[GGA-PBEsol] δ′-NbN [P63/mmc], neutral N vacancy, 36-atom cell, N-rich: formation energy = 3.15 eV
[PET-OMat-S (machine-learned potential)] rock-salt PbSe [#225], neutral vacancy on the Se sublattice, 32-atom cell, Se-rich: formation energy = 2.24 eV
[GGA-PBEsol] Cd₄SSe₂Te [#156], neutral vacancy on the S sublattice, 32-atom cell, from the pure elements (remark: doubtful: it includes the strain energy of another functional's geometry): formation energy = 3.40 eV
[SevenNet-0 (machine-learned potential)] ZnCdGaAl3O8 [R3m], neutral F interstitial, 28-atom cell, from the pure elements: formation energy = 0.98 eV
[GGA-PBEsol] NbTi3O8 [P2/m], neutral O vacancy (site 2 of 4), 24-atom cell, from the pure elements: formation energy = 5.35 eV
[GGA-PBEsol] Ge₅N₈Si [#82], neutral vacancy on the N sublattice (next to 3 Ge), 28-atom cell, from the pure elements (remark: doubtful): formation energy = 2.48 eV
[GGA-PBEsol] GeSi₃W₂ [#10], neutral Ge-on-Si antisite (next to 1 Ge, 4 Si and 5 W), 24-atom cell, from the pure elements: formation energy = 0.74 eV
[MEAM (force field)] dhcp Ag, neutral vacancy (site 1 of 2), 36-atom cell, from the pure elements: formation energy = 0.95 eV